DFT results

## Mg10Si3O14(OH)4 [Pnn2, No. 34]
r2SCAN+rVV10 results
elastic constant C33: 297 GPa
elastic constant C44: 95.1 GPa
elastic constant C66: 95.2 GPa

## rutile manganese(II) fluoride [P4_2/mnm, No. 136]
optB86b-vdW results
elastic constant C33: 156 GPa
elastic constant C44: 25.9 GPa
elastic constant C66: 66.4 GPa
measured: C33 169.1 GPa (single crystal, 200 K, ultrasonic velocity), C44 31.85 GPa (rutile, single crystal, 300 K, ultrasonic velocity), C66 74.42 GPa (single crystal, 200 K, ultrasonic velocity)

## C49 zirconium disilicide
r2SCAN0 results
remark: perhaps far from converged in the k-mesh
elastic constant C33: 331 GPa
elastic constant C44: 119 GPa
elastic constant C66: 126 GPa

## Ta [Im-3m]
r²SCAN results
elastic constant C33: 269 GPa
elastic constant C44: 76.2 GPa
elastic constant C66: 76.2 GPa
measured: C44 82.5 GPa (bcc, 298 K)

## cubic aluminum antimonide
r2SCAN0 results
elastic constant C33: 92.7 GPa
elastic constant C44: 44.5 GPa
elastic constant C66: 44.5 GPa
measured: C44 41.55 GPa (sphalerite, 300 K, ultrasonic wave propagation)

## rock-salt NbC [Fm-3m]
r2SCAN+D3 results
elastic constant C33: 704 GPa
elastic constant C44: 185 GPa
elastic constant C66: 185 GPa
measured: C44 150 GPa (rock salt, single crystal)

## cubic Laves phase NbCr2
RPBE results
elastic constant C33: 291 GPa
elastic constant C44: 69.6 GPa
elastic constant C66: 69.6 GPa

## ulexite (NaCaB5O6(OH)6·5H2O)
SCAN results
elastic constant C33: 67.2 GPa
elastic constant C44: 18.9 GPa
elastic constant C66: 14.3 GPa

## cubic trivanadium silicide
LDA results
elastic constant C33: 246 GPa
elastic constant C44: 79.9 GPa
elastic constant C66: 79.9 GPa
measured: C44 81 GPa (A15)

## orthorhombic perovskite sodium manganese trifluoride
AM05 results
elastic constant C33: 89.4 GPa
elastic constant C44: 21.3 GPa
elastic constant C66: 25.5 GPa

## cubic rubidium calcium fluoride
B3LYP results
elastic constant C33: 105 GPa
elastic constant C44: 20.6 GPa
elastic constant C66: 20.6 GPa

## spinel-type potassium tetracyanomercurate
BLYP results
elastic constant C33: 19.3 GPa
elastic constant C44: 3.1 GPa
elastic constant C66: 3.1 GPa